First-principles data

We ran HSE06 on C<sub>8</sub>H<sub>6</sub>CrSe<sub>4</sub> in P-1 (remark: doubtful: it includes the strain energy of another functional's geometry) and found that its enthalpy of formation is 0.48 eV atom⁻¹.
When LaPtSbO6 in P312 is calculated with HSE06+BSE (remark: doubtful), the binding energy E<sub>b</sub> of the lowest-energy direct exciton is 1.796 eV.
When Ta<sub>2</sub>CrCo in P4/mmm is calculated with PBEsol, the volume is 14.0 Å³/atom.
When Ni<sub>3</sub>Ag<sub>2</sub>In in C2 (at 5 GPa) is calculated with PBEsol, the DOS near E<sub>F</sub> (about ±0.2 eV) is 0.751 states/eV per atom.